the gas-phase protolysis SiH(N(CH3)2)3 + HI → SiHI(N(CH3)2)2 + HN(CH3)2 by PBE0-D3(BJ)//ωB97X-D3(BJ) (remark: the same calculation in ωB97M-V missed its lab check on activation energies) -> transition-state enthalpy at 298 K (relative to the separated reactants, singlet path, step 2 of 2) -25.8 kJ/mol